Computed values

We ran DFT-PBEsol on an atomically thin sheet of CoCl2 and found that its lowest optical-branch frequency at the BZ center (negative for an imaginary mode) is 157.5 cm-1.
When SnC (P3m1) is calculated with DFT-PBEsol (remark: doubtful: it includes the strain energy of another functional's geometry), the formation energy is 0.83 eV per atom.
We ran MS2 on NbAlO4 (P-4m2) (remark: doubtful: it includes the strain energy of another functional's geometry) and found that its formation energy is -2.70 eV per atom.
We ran WC on SnAgCoMn (F-43m) (+0.8% [111] uniaxial strain) and found that its density of states N(E) averaged over approximately EF ± 0.2 eV is 0.801 states/eV per atom, its average band velocity magnitude at EF is 3.714 10⁵ m/s, its spin polarisation near the Fermi level is -37.91 % and its max. atomic spin moment ms is 3.405 μB.
When an atomically thin sheet of CdSnSe2 (+0.75% uniaxial strain along the shortest lattice vector) is calculated with r2SCAN+D3(BJ), the effective mass of electrons is 0.32 m_0.
We ran DFT-PBEsol on AlGaPSb (R3m) (-2.25% (0001) biaxial strain) and found that its computed Eg is 0.00 eV.
When clinopyroxene TiNaSi2O6 (+1.5% [100] uniaxial strain) is calculated with DFT-PBE, the total magnetic moment per atom is 0.10 μ_B/atom.
We ran DFT-PBEsol on LuInGa2O6 (P-3m1) and found that its total (electronic + ionic) dielectric constant is 15.7.
We ran DFT-PBEsol on Sn2GeC2 (Imm2) and found that its formation energy is 0.72 eV per atom.
When Na2O (P6_3/mmc) (pressure: 0.5 GPa) is calculated with DFT-PBE, the c11 is 66.93 GPa, the c12 is 91.31 GPa, the c13 is 21.77 GPa, the c33 is 36.83 GPa and the c44 is 31.55 GPa.
We ran DFT-PBEsol on ZrTaC2 (R-3m) (+2.4% uniaxial strain along [0001], other dimensions held) and found that its density of states N(E) averaged over approximately EF ± 0.2 eV is 0.290 states/eV per atom, its average band velocity magnitude at EF is 7.196 10⁵ m/s, its energy difference ΔE with respect to the unstrained lattice is 10.56 meV per atom and its uniaxial stress (tension positive) is 12.09 GPa.
When NiPt2 (Fm-3m) is calculated with DFT-PBE, the lowest optical-branch frequency at the BZ center (negative for an imaginary mode) is 135.6 cm-1.